Crystal	Symmetry	Method	Result
hexagonal intermetallic YPd₂Ag₃	No. 191	r²SCAN	average Y Bader charge 1.83 e; average Pd Bader charge -0.62 e; average Ag Bader charge -0.20 e
tetragonal intermetallic Y₂Ir₃CuGa₄	No. 115	r²SCAN	intraband plasma frequency 4.27 eV; rms Fermi velocity ⟨v_F²⟩^(1/2) 4.84 ×10⁵ m/s; product of resistivity and mean free path 13.8 ×10⁻¹⁶ Ω m²; minimum plasma energy ħω_p 2.77 eV; max. plasma freq. 4.84 eV; electrical resistivity times electron mean free path (ρ·λ) for transport along the best axis 11.0 ×10⁻¹⁶ Ω m²
orthorhombic FO₃V₂	No. 63	r2SCAN+U shifted to the HSE06 gap	long-wavelength refractive index 2.29; ion-clamped dielectric constant 5.23; real part of the complex refractive index at 589 nm 2.47; zero-frequency electronic birefringence Δn(0) 0.110; birefringence Δn at 589 nm 0.140; photon energy at which the direct absorption coefficient reaches 1 μm⁻¹ 2.71 eV
Ag2CuUCl8	P2/m	r2SCAN+rVV10	dNN(Cu–Cl) 2.28 Å; dNN(U–Cl) 2.59 Å; dNN(Ag–Cl) 2.60 Å
Ba3AlO	Pm-3m	r2SCAN+rVV10	dNN(Ba–O) 2.72 Å; dNN(Ba–Al) 3.85 Å
RbUTaO6	Imma	r2SCAN shifted to the HSE06 gap + spin-orbit coupling	a-axis refractive index at 589 nm 2.04; refractive index nb at 589 nm 2.03; refractive index for 589 nm light polarised parallel to the c-axis 2.02
LaAsO3	R3m	HSE	calculated minimum direct band gap 5.50 eV; calculated SOC-corrected band gap 5.31 eV
tetragonal calcium magnesium platinum silicide Ca₂MgPt₃Si₄	No. 115	r²SCAN	perceptual lightness L* 79; colour parameter a* 1; CIE b* 16; metric chroma C*ab 16